We ran r²SCAN+rVV10 on an antiparallel bilayer of SnSe2 on ZrSe2 with its upper layer shifted 7/12 of the cell's long diagonal from AbC CbA stacking (sites lettered from the bottom, anions in capitals, strained to a common lattice, AbC AcB is at 1/3) (remark: not checked against measurements) and found that its energy difference relative to the AbC AcB stacking configuration is 18.25 meV per unit cell, its vertical distance between the nearest atomic planes of adjacent layers is 3.237 Å and its electrostatic potential step Δφ across the slab (vacuum above minus below) is -16.8 mV.

We ran HSE06-D3(BJ) on r²SCAN+rVV10 geometries on an antiparallel bilayer of PtSe2 on HfS2 midway between AbC AcB and AbC BaC stacking (sites lettered from the bottom, anions in capitals, strained to a common lattice) (remark: not checked against measurements; sensitive to the layer spacing, which this method didn't relax) and found that its energy difference relative to the AbC AcB stacking configuration is 31.61 meV per unit cell.